Calculated properties

## In7PAs6 (R3), neutral Cu interstitial, 28-atom cell, from the pure elements
PBEsol results
remark: doubtful: the cell, or its vacuum, may be too small for this result
formation energy: 1.5 eV

## GaAlTe₂ (No. 156)
PBE+D3(BJ) results
hole mass (harmonic mean over directions): 0.261 m_e
shear modulus (Hill average): 16.96 GPa
Young's modulus (Hill average): 41.92 GPa
elastic constant C11: 72.98 GPa
elastic constant C12: 19.66 GPa

## GeSi₁₁ (No. 156)
HSE06@PBE results
theoretical widest gap near the Fermi level: 0.972 eV
theoretical gap between filled and empty levels: 0.972 eV

## Ba2HfO4 (I4/mmm), (001) surface, 20.3 Å film
PBE results
theoretical smallest direct gap: 2.813 eV

## Ga₂Al₄PAs₅ (No. 156), neutral vacant As site (VAs) (site 2 of 5), 36-atom cell, μi = μi(pure element)
PBEsol results
remark: doubtful
formation energy: 3.2 eV

## Ba4Se3S5 (P1)
r2SCAN results
highest zone-centre vibration of the computed cell: 464.0 cm⁻¹
energy of mixing from BaSe2 and BaS2 in the C2/c structure: 14.50 meV/atom

## cubic Y₂O₃, La-on-Y substitution (LaY) (site 2 of 2), 1 out of 16
SevenNet-l3i5 (machine-learned potential) results
substitution energy: 0.4 eV

## MgZn₄O₅ (No. 44), Fe-on-Zn substitution (FeZn) (site 2 of 2), 25% Fe doping
r2SCAN results
remark: doubtful: the moment doesn't fit the electron count, so bands are partly filled on this k-mesh
net spin moment of the cell: 4.109 μB
largest spin moment on one atom: 3.617 μB

## rock-salt PbTe (Fm-3m), Sb substituting for Te, 1 in 16
PBE results
substitution energy: 1.4 eV

## (010) Ga₂Al₃As₂Sb₃ surface (No. 8), 6.4 Å slab
PET-OMAD-S (machine-learned potential) results
surface energy: 0.6 J/m²

## BP, (110)-oriented slab, thickness t ≈ 10 Å
HSE06@PBE results
theoretical band gap: 1.3 eV

## YScAlN₃ (No. 156)
PBE results
elastic constant C13: 86.79 GPa
elastic constant C33: 410.6 GPa
elastic constant C44: 112.7 GPa

## Mo₂AsP (No. 26)
PET-OMat-S (machine-learned potential) results
lowest optical phonon at the zone centre (negative if imaginary): 130.5 cm⁻¹

## SnS (No. 62)
PBE results
theoretical band gap: 0.6 eV
experiment: band gap = 1.1 eV (herzenbergite, indirect)

## BaSrMn₂O₆ (No. 187)
PBEsol results
remark: not the ground state; doubtful: the cell and its end members may not have kept one structure
energy of mixing from BaMnO3 and SrMnO3 in the P63/mmc structure: 11.54 meV/atom

## (100) LaAuAl₃ surface (No. 107), 4.4 Å slab
PBEsol results
density of states within about 0.2 eV of the Fermi level: 0.612 states/eV per atom

## (100) Al₃P₂As surface (No. 44), 11.8 Å slab
PBE results
ionization potential: 5.6 eV

## Bi₂Sb₄Se₃Te₆ (No. 12), 2D slab, 2L
r2SCAN results
ionization potential: 5.0 eV

## ZrMo₂S₆ (No. 8)
PBE+D3(BJ) results
lattice constant a: 5.706 Å
lattice constant b: 9.890 Å
lattice constant c: 6.125 Å
density: 4.805 g/cm³
mean distance to the nearest neighbour: 2.421 Å
mean distance from Zr to its 6 nearest neighbours: 2.544 Å

## (112̄0) ZnSiN₂ surface (No. 160), 4.6 Å slab
PBE results
ionization potential: 5.5 eV

## Al₃BN₄, 2D slab
LDA results
mean distance to the nearest neighbour: 1.610 Å
height between the outermost atoms: 0.000 Å
lattice constant a: 5.903 Å
mean distance from B to its 3 nearest neighbours: 1.506 Å
mean distance from Al to its 3 nearest neighbours: 1.776 Å

## Sc3Cd2AgSn3 (Amm2)
PBEsol results
remark: doubtful
density of states within about 0.4 eV of the Fermi level: 0.685 states/eV per atom

## CdNiCl₄ (No. 12), 2D slab, 1 monolayer
HSEsol results
largest spin moment on one atom: 1.692 μB

## Ge₃Si₃P₄As₂, S-on-As substitution (SAs) (next to 2 Ge and 1 Si) in a sheet, 16.7% S doping
PBE results
remark: doubtful
work function: 3.9 eV